Calculated properties

crystal	symmetry	system	functional	remark	result	experiment
Hf₃Ti₃N₄	R32	at 16 GPa	r2SCAN	-	lattice constant a 5.278 Å; lattice constant c 14.62 Å; density 10.38 g/cm³; mean distance to the nearest neighbour 2.104 Å; shortest distance from Hf to its first shell of neighbours 2.143 Å; longest distance from Hf to its first shell of neighbours 2.206 Å	-
ScInN2	R-3m	-2% biaxial strain in the (0001) plane	PBEsol	-	lowest optical phonon at the zone centre (negative if imaginary) 139.7 cm⁻¹	-
Pb₈S₃Se₅	P2/m	-	PET-OMAD-S (machine-learned potential)	-	volume 27.4 Å³ per atom	-
NiPd	P-3m1	-	EAM (force field)	without LO-TO splitting	top optical phonon 267 cm⁻¹	-
Cd2SeS	Ima2	-	GLLB-SC	-	theoretical band gap 1.62 eV	-
sulvanite-type copper tantalum selenide	P-43m	-1% uniaxial strain along [111]	PET-OMat-S (machine-learned potential)	-	energy relative to the unstrained cell 0.283 meV/atom; uniaxial stress, positive in tension -0.392 GPa	-
defect chalcopyrite zinc gallium telluride	-	-	HSE06@PBE	-	theoretical band gap 1.55 eV	band gap 1.35 eV (defect chalcopyrite, 298 K, structure uncertain)
VWO₅	I4mm	-	r2SCAN	-	density of states within about 0.2 eV of the Fermi level 0.319 states/eV per atom	-
B₂NP	Cm	-1.5% biaxial strain in the (001) plane	GFN1-xTB (tight binding)	-	theoretical smallest direct gap 2.033 eV	-
Cu₂Tl₂SSe₃	C2	on the lattice of Cu2In2SSe3	PBEsol	-	theoretical band gap 0.00 eV	-
Ga₂AlP₂As	P3m1	+2% uniaxial strain along [1-100], other dimensions held	GW (G0W0 from PBE)	-	theoretical band gap 1.96 eV	-
Fe₃CoPdAu	Amm2	on the lattice of Fe3CoPdNi	r2SCAN	-	density of states within about 0.2 eV of the Fermi level 0.516 states/eV per atom; spin polarisation near the Fermi level -49.09 %; largest spin moment on one atom 2.957 μB	-
Hf2NbCN2	Immm	-	PET-MAD-S 1.6 (machine-learned potential)	-	energy of formation -1.50 eV per atom	-
GaAlNP	P3m1	-1% biaxial strain in the (0001) plane	r2SCAN	-	theoretical band gap 0.00 eV	-
hexagonal iron telluride	-	-	PBE+rVV10L	-	density of states within about 0.2 eV of the Fermi level 0.823 states/eV per atom; mean Fermi velocity 3.508 10⁵ m/s; spin polarisation near the Fermi level -8.62 %; largest spin moment on one atom 1.553 μB	FeTe (P4/nmm): ordered moment 2 μB (for Fe, approximate, slightly off-stoichiometric)
Sc₂O₃ (scandium oxide)	Pbcn	-	PBEsol	-	shear modulus (Hill average) 89.10 GPa; Young's modulus (Hill average) 231.3 GPa	Sc2O3 (cubic, Ia-3): shear modulus 90 GPa (293 K), Young's modulus 220 GPa (293 K)
ζ′-Ag₂Ga	-	-	PET-OMat-S (machine-learned potential)	-	volume 17.3 Å³ per atom	-
BaCaH₄	Pmn2₁	on the lattice of SrCaH4	HSE06	-	theoretical band gap 2.83 eV	-
BaSrTi2O6	P4/mmm	+0.75% biaxial strain in the (001) plane	rigid-ion Morse (force field)	-	volume 12.5 Å³ per atom	-
Y₂SiGeO₇	Cm	-	PBEsol	-	mean electron mass 0.47 electron masses	-
LiAuCu	Imma	-	PBE	-	density of states within about 0.2 eV of the Fermi level 0.297 states/eV per atom	-
Ti4Ir5Ni	P4/mmm	-	r²SCAN+rVV10	doubtful	density of states within about 0.2 eV of the Fermi level 0.802 states/eV per atom; largest spin moment on one atom 0.456 μB	-
AlBN₂	P-3m1	-	r²SCAN+rVV10	-	volume 12.3 Å³ per atom	-
Sr2PbTiO6	P4mm	-	PBEsol	-	shear modulus (Hill average) 35.41 GPa; Young's modulus (Hill average) 92.35 GPa; elastic constant C11 194.1 GPa; elastic constant C12 98.66 GPa; elastic constant C13 78.84 GPa	-